DFT results

At the DFT-r2SCAN level, the (130) surface of LaY2S4 (Cmcm) shows an electron work function of 2.47 eV.
At the DFT-r2SCAN level, the (20-21) surface of IrSb (P63/mmc) shows an electron work function of 4.65 eV.